First-principles data

WC(10$\bar{1}$0) contact on SrS(100) by r²SCAN+rVV10 with HSE06 band edges (remark: this method failed a lab check: a barrier's change between two metals on one substrate) -> E$_c$ − E$_F$ at the interface 1.82 eV, E$_F$ − E$_v$ at the interface 1.60 eV